Calculated properties

## beta-Si3N4 (space group P63/m), Mg on Si's site, charge 0, Cs symmetry, local vibrational mode: the 3rd highest of 6, mostly of atoms other than the defect's Mg, in a phonon gap
PBEsol at r2SCAN's lattice results
remark: its lab check passed, but had no case like this
harmonic vibrational wavenumber: 821 cm⁻¹

## hydroxylated m-HfO<sub>2</sub>(-111) surface (OH coverage: 2.3 nm⁻² terminal, 2.3 nm⁻² bridging), band of the bend of OH bonded to two Hf (the 2nd highest in wavenumber of 5 such; one mode per cell) at the reacting site after the step O-H* + HfCl4 → O-HfCl3* + HCl, lateral cell size 1.3 nm²
PBEsol results
remark: such values missed their lab check in r2SCAN+rVV10; the product may have lower forms
ω<sub>harm</sub>: 1029 cm⁻¹

## a-SiO<sub>2</sub> (4.1 OH/nm²), band of the Si-O stretch of OH bonded to Si (mixed with the Si-O stretch of O bonded to Hf and Si; motion of the slab's own bonds; 2 modes per cell) at the reacting site after the step O-H* + O-Hf(C5H5)(NMe2)2* → (O)2Hf(C5H5)(NMe2)* + HNMe2 (earlier: HfCp(NMe2)3 binds at O-H and loses NMe2 as HNMe2), lateral cell size 1.5 nm²
PBEsol results
remark: such values missed their lab check in r2SCAN+rVV10; one small patch, and a learned potential made the glass; the product may have lower forms
intensity-weighted ⟨ν̃_harm⟩: 956 cm⁻¹

## Si(100)-(2×1), with one H on each dimer atom, band of the Si-H stretch of SiH bonded to three Si (one mode per cell) at the reacting site after the step Si-H* + HfCp(NMe2)3 → Si-Hf(C5H5)(NMe2)2* + HNMe2, 1.2 nm² cell
r2SCAN+rVV10 results
remark: the product may have lower forms
ω<sub>harm</sub>: 2136 cm⁻¹
ν<sub>anh</sub> (Morse estimate): 2055 cm⁻¹
harmonic freq. (deuterated, H → D): 1536 cm⁻¹

## otherwise H-terminated 4H-SiC(11-20), band of the Si-H stretch of SiH bonded to three C (the lower in wavenumber of 2 such; one mode per cell) at the reacting site before the step SiH4(g) → SiH3* + H* (at two bonded surface atoms (bare Si and bare C)), lateral cell size 1.1 nm²
PBEsol results
ω<sub>harm</sub>: 2067 cm⁻¹